{"formula": "clean (0001) face of Al2O3 in the alpha phase", "case": "Ga atom (bonded to 3 C, and to O of the surface) of intact adsorbed GaEt3, surface concentration Γ = 0.73 nm⁻²", "xc": "PBEsol ΔSCF on r²SCAN+rVV10 geometries", "remark": "its lab check passed, but had no case like this; its calibration, in a metal, may not carry over; at best metastable, as a reacted form is lower", "core-level Ga 2p3/2 binding energy (from the vacuum level of the adsorbate-free surface, calibrated to one measured line) [eV]": 1122.16}
{"formula": "bare amorphous InGaZnO4", "case": "surface Ga atom (bonded to 3 O, and to C of the adsorbate; 1.5 Å below the adsorbate-free surface's top heavy atom) beside reacted GaMe3 (split into C2H6Ga (on O) and CH3 (on Ga)), coverage 0.86 per nm²", "xc": "HSE06 ΔSCF on r²SCAN+rVV10 geometries", "remark": "its lab check passed, but had no case like this; one small patch, and a learned potential made the glass; its calibration, in a metal, may not carry over; other products may be lower", "core-level Ga 2p3/2 binding energy (from the vacuum level of the adsorbate-free surface, calibrated to one measured line) [eV]": 1122.41}
{"formula": "GaN(0001) with 0.75 F per top-layer Ga atom", "case": "surface Ga atom (bonded to 3 N and 2 F; 1.8 Å below the surface's top heavy atom; one of 3 alike)", "xc": "HSE06 ΔSCF on r²SCAN+rVV10 geometries", "remark": "its lab check passed, but had no case like this; the slab has an unscreened polarization field; its calibration, in a metal, may not carry over", "core-level Ga 2p3/2 binding energy (from the vacuum level, calibrated to one measured line) [eV]": 1125.01}
{"formula": "α-cristobalite SiO2(101) with 4.9 Q³ silanols/nm²", "case": "Ga atom (in C2H6GaO3; bonded to 2 C, and to 2 O of the surface) of the adsorbed product of the step O-GaMe2* + O3 → O-GaMe(CH2-OOOH)* (earlier: GaMe3 binds at O-H and loses Me as CH4), surface concentration Γ = 0.61 nm⁻²", "xc": "PBEsol ΔSCF on r²SCAN+rVV10 geometries", "remark": "its lab check passed, but had no case like this; its calibration, in a metal, may not carry over; the product may have lower forms", "core-level Ga 2p3/2 binding energy (from the vacuum level of the adsorbate-free surface, calibrated to one measured line) [eV]": 1123.16}
{"formula": "hydrogen-passivated Si(100)-2×1 surface with a single H on every dimer atom", "case": "Ga atom (bonded to H and 3 Cl) of intact adsorbed GaCl3, surface concentration Γ = 0.85 nm⁻²", "xc": "HSE06 ΔSCF on r²SCAN+rVV10 geometries", "remark": "its lab check passed, but had no case like this; its calibration, in a metal, may not carry over; at best metastable, as a reacted form is lower", "core-level Ga 2p3/2 binding energy (from the vacuum level of the adsorbate-free surface, calibrated to one measured line) [eV]": 1123.40}
{"formula": "clean GaAs(110)", "case": "surface Ga atom (bonded to 3 As, and to Cl and Hf of the adsorbate; 0.6 Å below the adsorbate-free surface's top heavy atom) beside intact adsorbed HfCl4, surface concentration Γ = 0.74 nm⁻²", "xc": "HSE06 ΔSCF on r²SCAN+rVV10 geometries", "remark": "its lab check passed, but had no case like this; its calibration, in a metal, may not carry over", "core-level Ga 2p3/2 binding energy (from the vacuum level of the adsorbate-free surface, calibrated to one measured line) [eV]": 1122.12}
{"formula": "hydroxylated β-Ga2O3(010) at a terminal OH coverage of 5.8 nm⁻² and a bridging OH coverage of 5.8 nm⁻²", "case": "surface Ga atom (bonded to 5 O; 1.9 Å below the surface's top heavy atom; one of 4 alike)", "xc": "HSE06 ΔSCF on r²SCAN+rVV10 geometries", "remark": "its lab check passed, but had no case like this; its calibration, in a metal, may not carry over", "core-level Ga 2p3/2 binding energy (from the vacuum level, calibrated to one measured line) [eV]": 1122.76}